DFT results

## NiSi2 [Fm-3m], O interstitial, p(H2O) = p(H2) = 1 bar, assuming no compound formation
r²SCAN results
remark: not checked against measurements
common logarithm of the equilibrium O-to-host atom ratio in solid solution at 100 °C: -19.1
common logarithm of the equilibrium O-to-host atom ratio in solid solution at 400 °C: -11.3
common logarithm of the equilibrium O-to-host atom ratio in solid solution at 800 °C: -7.5

## gaseous PtCp2, name: bis(cyclopentadienyl)platinum
B2GP-PLYP-D3(BJ)//ωB97X-D3(BJ) results
remark: this method's mean absolute error is over its lab check's limit
ionization energy (adiabatic): 5.97 eV